compound  case  method  remark  electronic energy of the singlet relative to the triplet [eV]
gaseous Ti(OMe)⁻  triplet, anion of: methoxotitanium  B2GP-PLYP-D3(BJ)//ωB97X-D3(BJ)  the singlet is spin-contaminated, so the true gap is probably about twice this  0.44
gaseous W(NH2)3⁻  triplet, anion of: triamidotungsten  r2SCAN-D4//ωB97X-D3(BJ)  the singlet is spin-contaminated, so the true gap is probably about twice this  0.41
gaseous Sn(CF3)⁻  triplet, anion of: (trifluoromethyl)tin  r2SCAN-D4//ωB97X-D3(BJ)  the singlet is spin-contaminated, so the true gap is probably about twice this  0.20
gaseous TaH2⁺  triplet, cation of: tantalum dihydride  B2GP-PLYP-D3(BJ)//ωB97X-D3(BJ)  the singlet is spin-contaminated, so the true gap is probably about twice this  0.21
gaseous PdF4  name: palladium tetrafluoride  r2SCAN-D4//ωB97X-D3(BJ)  the singlet is spin-contaminated, so the true gap is probably about twice this  0.16
gaseous MnO2F  name: fluorodioxomanganese  r2SCAN-D4//ωB97X-D3(BJ)  the singlet is spin-contaminated, so the true gap is probably about twice this; a ground state's spin is unsure  0.22
gaseous Si(NiPr2)⁻  triplet, anion of: (diisopropylamido)silicon  r2SCAN-D4//ωB97X-D3(BJ)  the singlet is spin-contaminated, so the true gap may differ much; a ground state's spin is unsure; more diffuse functions might bind the anion more  0.06
gaseous PdOBr⁺  triplet, cation of: bromooxopalladium  PBE0-D3(BJ)//ωB97X-D3(BJ)  the singlet is spin-contaminated, so the true gap may differ much; a ground state's spin is unsure  0.27
gaseous TiCp2  name: bis(cyclopentadienyl)titanium  r2SCAN-D4//ωB97X-D3(BJ)  the singlet is spin-contaminated, so the true gap is probably about twice this  0.28
gaseous IrHF⁻  triplet, anion of: fluorohydridoiridium  ωB97M-V//ωB97X-D3(BJ)  the singlet is spin-contaminated, so the true gap is probably about twice this  0.43
gaseous Hf(OH)⁻  triplet, anion of: hydroxohafnium  r2SCAN-D4//ωB97X-D3(BJ)  the singlet is spin-contaminated, so the true gap is probably about twice this; more diffuse functions might bind the anion more; the ion is at best metastable  0.08
gaseous Mo(PF3)2  name: bis(trifluorophosphine)molybdenum  r2SCAN-D4//ωB97X-D3(BJ)  a ground state's spin is unsure  0.05
gaseous NHBr⁻  triplet, in loosely held pieces, anion of: bromohydridonitrogen  ωB97M-V//ωB97X-D3(BJ)  -  0.16
gaseous Ru(CO)  name: carbonylruthenium  B2GP-PLYP-D3(BJ)//ωB97X-D3(BJ)  the singlet is spin-contaminated, so the true gap is probably about twice this  0.34
gaseous Ti(NEt2)2  name: bis(diethylamido)titanium  PBE0-D3(BJ)//ωB97X-D3(BJ)  the singlet is spin-contaminated, so the true gap is probably about twice this  0.35
gaseous Ni(OAc)⁺  triplet, cation of: (acetato)nickel  PBE0-D3(BJ)//ωB97X-D3(BJ)  the singlet is spin-contaminated, so the true gap may differ much  0.26